Calculated properties

At the HSE06 level, Ca₂SnPtO₆ in C2/m (remark: doubtful: it includes the strain energy of another functional's geometry) shows a mixing enthalpy with respect to Cmcm CaPtO₃ and Cmcm CaSnO₃ of 8.192 meV per atom.